When the reaction Mo(CO)6 → Mo(CO)5* + CO at a full inhibitor layer of (dimethylamino)dimethyl(octyl)silane (bound by SiMe2(nOct)(NMe2) + H* → SiC10H23* + C2H7N; 2.7 per nm²) on amorphous Al2O3 with 7.2 OH per nm² (1.11 nm² cell, gas at 10 Pa) is calculated with transition-state theory on optB88-vdW//r2SCAN+rVV10 (remark: not checked against measurements; from a constrained structure, not a true saddle; one patch of a glass that a learned potential made; the final products' energy is unknown; the slab has a lower form; with estimated vibrations), the log10 of the net rate per site in s⁻¹ at 150 °C, for this reaction in the absence of competing ones is -68.3, the log10 of the net rate per site in s⁻¹ at 250 °C, for this reaction in the absence of competing ones is -55.3 and the log10 of the net rate per site in s⁻¹ at 350 °C, for this reaction in the absence of competing ones is -46.4. We ran transition-state theory on ωB97M-V//r2SCAN+rVV10 on the reaction O-H* + HfCp(NMe2)3 → O-Hf(C5H5)(NMe2)2* + HNMe2 (HfCp(NMe2)3 = (cyclopentadienyl)tris(dimethylamido)hafnium) at a full inhibitor layer of butanoic acid (bound by nPrCOOH + OH* → C4H7O2* + H2O; 5.0 per nm²), less one molecule per cell, on amorphous HfO2 with 6.7 OH per nm² (1.19 nm² cell, gas at 10 Pa) (remark: not checked against measurements; a surface atom is drawn up, over an unknown barrier; an unconfirmed saddle; one patch of a glass that a learned potential made; with estimated vibrations) and found that its log10 of the net rate per site in s⁻¹ at 150 °C, for this reaction in the absence of competing ones is -14.3, its log10 of the net rate per site in s⁻¹ at 250 °C, for this reaction in the absence of competing ones is -12.5 and its log10 of the net rate per site in s⁻¹ at 350 °C, for this reaction in the absence of competing ones is -11.2.